Relaxed structures from a DFT study of BN (P63/mmc); layered hexagonal structure, in shear on (0001) along [2-1-10]

They can include metastable forms, forms that only their symmetry keeps from distorting, and reference structures, such as a clean host or a free molecule. Many lattices were held, and may come from another functional.

The crystal (BN), relaxed in r2SCAN+rVV10 with its shear strain held at 1.4% and its other strains free:
{"group": "C2/c", "cell": {"a": 2.499, "b": 4.329, "c": 6.527, "beta": 90.8}, "sites": [["B", "4e", 0, "1/3", 0.25], ["N", "4e", 0, "1/3", 0.75]]}

The crystal (BN), relaxed in r2SCAN+rVV10 with its shear strain held at 3.5% and its other strains free:
{"group": "C2/c", "cell": {"a": 2.499, "b": 4.329, "c": 6.537, "beta": 92.0}, "sites": [["B", "4e", 0, 0.332, 0.25], ["N", "4e", 0, 0.3347, 0.75]]}

The crystal (BN), relaxed in r2SCAN+rVV10 with its shear strain held at 7% and its other strains free:
{"group": "C2/c", "cell": {"a": 2.499, "b": 4.329, "c": 6.566, "beta": 93.99}, "sites": [["B", "4e", 0, 0.3273, 0.75], ["N", "4e", 0, 0.3394, 0.25]]}

The crystal (BN), relaxed in r2SCAN+rVV10 with its shear strain held at 14% and its other strains free:
{"group": "C2/c", "cell": {"a": 2.498, "b": 4.329, "c": 6.663, "beta": 97.88}, "sites": [["B", "4e", 0, 0.3116, 0.25], ["N", "4e", 0, 0.3552, 0.75]]}

The crystal (BN), relaxed in r2SCAN+rVV10 with its shear strain held at 8.75% and its other strains free:
{"group": "C2/c", "cell": {"a": 2.499, "b": 4.329, "c": 6.586, "beta": 94.97}, "sites": [["B", "4e", 0, 0.3249, 0.25], ["N", "4e", 0, 0.3419, 0.75]]}

The crystal (BN), relaxed in r2SCAN+rVV10 with its shear strain held at 12.25% and its other strains free:
{"group": "C2/c", "cell": {"a": 2.498, "b": 4.329, "c": 6.634, "beta": 96.92}, "sites": [["B", "4e", 0, 0.3166, 0.25], ["N", "4e", 0, 0.3501, 0.75]]}

The crystal (BN), relaxed in r2SCAN+rVV10 with its shear strain held at 10.5% and its other strains free:
{"group": "C2/c", "cell": {"a": 2.498, "b": 4.329, "c": 6.609, "beta": 95.95}, "sites": [["B", "4e", 0, 0.3209, 0.25], ["N", "4e", 0, 0.3458, 0.75]]}

The crystal (BN), relaxed in rev-vdW-DF2 with its shear strain held at 1.4% and its other strains free:
{"group": "C2/c", "cell": {"a": 2.511, "b": 4.349, "c": 6.543, "beta": 90.8}, "sites": [["B", "4e", 0, "1/3", 0.75], ["N", "4e", 0, "1/3", 0.25]]}

The crystal (BN), relaxed in rev-vdW-DF2 with its shear strain held at 3.5% and its other strains free:
{"group": "C2/c", "cell": {"a": 2.511, "b": 4.349, "c": 6.553, "beta": 92.0}, "sites": [["B", "4e", 0, 0.3318, 0.75], ["N", "4e", 0, 0.3348, 0.25]]}

The crystal (BN), relaxed in rev-vdW-DF2 with its shear strain held at 7% and its other strains free:
{"group": "C2/c", "cell": {"a": 2.51, "b": 4.349, "c": 6.579, "beta": 93.99}, "sites": [["B", "4e", 0, 0.3279, 0.75], ["N", "4e", 0, 0.3388, 0.25]]}

The crystal (BN), relaxed in rev-vdW-DF2 with its shear strain held at 14% and its other strains free:
{"group": "C2/c", "cell": {"a": 2.51, "b": 4.349, "c": 6.672, "beta": 97.89}, "sites": [["B", "4e", 0, 0.3119, 0.75], ["N", "4e", 0, 0.3549, 0.25]]}

The crystal (BN), relaxed in rev-vdW-DF2 with its shear strain held at 8.75% and its other strains free:
{"group": "C2/c", "cell": {"a": 2.51, "b": 4.349, "c": 6.601, "beta": 94.97}, "sites": [["B", "4e", 0, 0.3246, 0.25], ["N", "4e", 0, 0.3421, 0.75]]}

The crystal (BN), relaxed in rev-vdW-DF2 with its shear strain held at 12.25% and its other strains free:
{"group": "C2/c", "cell": {"a": 2.51, "b": 4.349, "c": 6.648, "beta": 96.92}, "sites": [["B", "4e", 0, 0.317, 0.75], ["N", "4e", 0, 0.3498, 0.25]]}

The crystal (BN), relaxed in rev-vdW-DF2 with its shear strain held at 10.5% and its other strains free:
{"group": "C2/c", "cell": {"a": 2.51, "b": 4.349, "c": 6.625, "beta": 95.95}, "sites": [["B", "4e", 0, 0.3206, 0.75], ["N", "4e", 0, 0.3461, 0.25]]}

The crystal (BN), relaxed in optB88-vdW with its shear strain held at 1.4% and its other strains free:
{"group": "C2/c", "cell": {"a": 2.511, "b": 4.35, "c": 6.593, "beta": 90.8}, "sites": [["B", "4e", 0, 0.333, 0.75], ["N", "4e", 0, 0.3337, 0.25]]}

The crystal (BN), relaxed in optB88-vdW with its shear strain held at 3.5% and its other strains free:
{"group": "C2/c", "cell": {"a": 2.511, "b": 4.35, "c": 6.598, "beta": 92.0}, "sites": [["B", "4e", 0, 0.3318, 0.25], ["N", "4e", 0, 0.3349, 0.75]]}

The crystal (BN), relaxed in optB88-vdW with its shear strain held at 7% and its other strains free:
{"group": "C2/c", "cell": {"a": 2.511, "b": 4.35, "c": 6.626, "beta": 93.99}, "sites": [["B", "4e", 0, 0.3281, 0.25], ["N", "4e", 0, 0.3386, 0.75]]}

The crystal (BN), relaxed in optB88-vdW with its shear strain held at 10.5% and its other strains free:
{"group": "C2/c", "cell": {"a": 2.511, "b": 4.35, "c": 6.667, "beta": 95.96}, "sites": [["B", "4e", 0, 0.3205, 0.25], ["N", "4e", 0, 0.3463, 0.75]]}

The crystal (BN), relaxed in optB88-vdW with its shear strain held at 14% and its other strains free:
{"group": "C2/c", "cell": {"a": 2.51, "b": 4.35, "c": 6.716, "beta": 97.9}, "sites": [["B", "4e", 0, 0.3122, 0.25], ["N", "4e", 0, 0.3545, 0.75]]}

The crystal (BN), relaxed in optB88-vdW with its shear strain held at 17.5% and its other strains free:
{"group": "C2/c", "cell": {"a": 2.51, "b": 4.35, "c": 6.766, "beta": 99.81}, "sites": [["B", "4e", 0, 0.3024, 0.25], ["N", "4e", 0, 0.3644, 0.75]]}

The crystal (BN), relaxed in optB88-vdW with its shear strain held at 8.75% and its other strains free:
{"group": "C2/c", "cell": {"a": 2.511, "b": 4.35, "c": 6.646, "beta": 94.98}, "sites": [["B", "4e", 0, 0.3247, 0.25], ["N", "4e", 0, 0.342, 0.75]]}

The crystal (BN), relaxed in optB88-vdW with its shear strain held at 12.25% and its other strains free:
{"group": "C2/c", "cell": {"a": 2.51, "b": 4.35, "c": 6.691, "beta": 96.93}, "sites": [["B", "4e", 0, 0.3171, 0.25], ["N", "4e", 0, 0.3496, 0.75]]}

The crystal (BN), relaxed in optB88-vdW with its shear strain held at 13.13% and its other strains free:
{"group": "C2/c", "cell": {"a": 2.51, "b": 4.35, "c": 6.704, "beta": 97.42}, "sites": [["B", "4e", 0, 0.315, 0.25], ["N", "4e", 0, 0.3518, 0.75]]}

The crystal (BN), relaxed in optB88-vdW with its shear strain held at 11.47% and its other strains free:
{"group": "C2/c", "cell": {"a": 2.51, "b": 4.35, "c": 6.681, "beta": 96.5}, "sites": [["B", "4e", 0, 0.3186, 0.25], ["N", "4e", 0, 0.3482, 0.75]]}
